Crystal & Space group & Theory & Bandgap calculated with the DD-RSH-CAM functional [eV] & experiment \\
\hline
monoclinic S$_2$TeZn$_3$ & Cc, No. 9 & DD-RSH-CAM & 3.01 & - \\
orthorhombic Ba$_3$CCsF$_4$N$_5$ & Cmme, No. 67 & DD-RSH-CAM & 5.94 & - \\
Sr2AlHF6 & Pnma & DD-RSH-CAM & 8.75 & - \\
monoclinic BNOSr & P2$_1$/c, No. 14 & DD-RSH-CAM & 5.96 & - \\
triclinic HInO$_5$Se & P$\bar{1}$, No. 2 & DD-RSH-CAM & 7.43 & - \\
triclinic Al$_4$B$_4$BaO$_{14}$Pb & P$\bar{1}$, No. 2 & DD-RSH-CAM & 7.42 & - \\
Sr2NF & R-3m & DD-RSH-CAM & 3.50 & - \\
W6Mo3Se26S16 & P3 & DD-RSH-CAM & 2.06 & - \\
K2S & Amm2 & DD-RSH-CAM & 4.53 & - \\
wurtzite CdS & P6$_3$mc, No. 186 & DD-RSH-CAM & 2.82 & band gap = 2.4 eV (bulk) \\
rhombohedral B$_6$Ba$_2$O$_6$S$_6$Sn & R$\bar{3}$, No. 148 & DD-RSH-CAM & 4.28 & - \\
orthorhombic Li$_2$NaO$_7$P$_2$Tl & C222$_1$, No. 20 & DD-RSH-CAM & 7.66 & - \\
triclinic Cs$_2$O$_3$Pb$_2$ & P$\bar{1}$, No. 2 & DD-RSH-CAM & 4.56 & - \\
GeSi19C20 & Pm & DD-RSH-CAM & 3.28 & - \\
CsBe2Al2SbTe4 & P-421m & DD-RSH-CAM & 2.25 & - \\
orthorhombic KO$_5$PdRbTe & Pmmn, No. 59 & DD-RSH-CAM & 5.42 & - \\